First-principles data

We ran DFT-r2SCAN on an In atom (bonded to 6 O; 3.51 Å from the defect) at an O vacancy holding one H (charge +1; as H on metal; the missing O was bonded to 1 Ga and 3 Zn; nearest metals Ga at 1.8 Å, Zn at 2.1 Å, Zn at 2.4 Å, Zn at 2.5 Å and In at 3.2 Å) in amorphous In-Ga-Zn-O (In:Ga:Zn = 3:2:1) (remark: not checked against measurements; a learned potential made the glass; without the cell's charged background, about 0.2 eV higher per unit of positive charge; with the core hole its sign may differ) and found that its initial-state ΔBE(In 1s) vs. the In mean in the defect-free film is -0.01 eV and its initial-state contribution to the In 1s binding energy shift, referenced to the same atom with no defect present is -0.03 eV.
When an In atom (bonded to 4 O; to 6 O without the defect; 2.28 Å from the defect) at an O vacancy holding one H (charge +1; as H on metal; the missing O was bonded to 2 In, 1 Ga and 1 Zn; nearest metals Ga at 1.7 Å, In at 2.2 Å, In at 2.3 Å, Zn at 2.7 Å and Ga at 3.2 Å) in amorphous In-Ga-Zn-O (In:Ga:Zn = 3:1:1) is calculated with DFT-r2SCAN (remark: not checked against measurements; a learned potential made the glass; includes a lasting rearrangement of the glass; without the cell's charged background, about 0.2 eV higher per unit of positive charge; with the core hole its sign may differ), the initial-state ΔBE(In 1s) vs. the In mean in the defect-free film is 0.70 eV and the initial-state contribution to the In 1s binding energy shift, referenced to the same atom with no defect present is 0.36 eV.